First-principles data

monoclinic AlNbO4 [C2/m], interstitial Nb by r²SCAN with HSE06 band edges => no. of unpaired electrons for defect charge -1 0.00